| crystal | symmetry | case | method | remark | result |
|---|---|---|---|---|---|
| TbScBr2Cl4 | P42nm | (110) surface | r2SCAN+rVV10 | - | ΔE_ads(CO) with the XC functional of this run -0.74 eV |
| YBiCl₆ | Amm2, no. 38 | - | r2SCAN+rVV10 | - | maximum eigenvalue of the hole effective-mass tensor 4.25 m_e; VB1–VB2 splitting at the VBM 0.29 eV; closest approach in energy of the next band to the lowest conduction band in the vicinity of the CBM 0.66 eV; smallest energy separation to the next band among states near the valence band maximum 0.11 eV |
| ScNbRh₂As₂ | P2₁/m, no. 11 | (101) facet | PET-MAD, on structures that it relaxed and DFT didn't | on (101), nearest to As and Nb | activation energy for dissociative chemisorption of N₂(g) (ML potential energies and geometries) 1.30 eV; activation energy for N₂* dissociation (ML potential energies and geometries) 2.24 eV; energy of the N₂ dissociation transition state, optimised and evaluated with a machine-learned interatomic potential 1.30 eV; dissociative adsorption energy of N₂ with fragments on neighboring sites, relaxed and evaluated with a machine-learned potential 0.13 eV |
| NdPt₂Sn | P6₃/mmc, no. 194 | - | LDA | - | density 13.40 g/cm3; electronic density of states at the Fermi level N(EF) 0.49 per eV per atom |